compound  method  result
MoC/HfO2 (2.8 nm)/SiO2 (0.4 nm) with 2 Al in the cap plane and 1 N in the oxygen plane  Ours   (LDA)  threshold voltage 0.277 V; log10 of the gate leakage -6.60 A/cm²; effective work function 4.48 eV; work of separation 7.02 J/m²
ZrN-gated HfO2/SiO2 bilayer (1.8 nm/0.7 nm) containing 3 cap-plane Sc along with 3 O-plane and 4 contact-plane vacancies  Ours   (PBE)  threshold voltage 0.896 V; log10 of the gate leakage -9.57 A/cm²; effective work function 5.10 eV; work of separation 5.43 J/m²
TaC/HfO2/SiO2 (t_HfO2 = 2.5 nm, t_SiO2 = 0.5 nm, O plane with 3 N, contact plane with 4 Ir)  VASP (PBE)  threshold voltage 0.496 V; log10 of the gate leakage -7.04 A/cm²; effective work function 4.70 eV
TiN on 2.4 nm HfO2 and 0.5 nm SiO2, cap plane with 1 Al and 2 Zr, oxygen plane with 3 vacant, contact plane with 4 vacant, second plane with 3 O  drift-diffusion with the PBEsol/HSE06 barrier  threshold voltage -0.325 V; channel charge 18.0 10¹²/cm²